DFT results

At the PBE level, a sheet of SnO shows an average in-plane Young's modulus of the sheet of 54.12 N/m.